Simulation summary

- Tl2Hg2ZrI6 (C2/m, #12): r²SCAN+rVV10 electrons per atom (filled shells, Tl 6s) 2.0, band centre from the valence band top (filled shells, Tl 6s) -4.82 eV, electrons per atom (filled shells, Tl 6p) 1.0, electrons per atom (filled shells, Hg 5d) 10, band centre from the valence band top (filled shells, Hg 5d) -5.04 eV, electrons per atom (filled shells, Zr 4d) 2.7
- La12MgGe5 (Immm, #71): r²SCAN calculated band gap 0.00 eV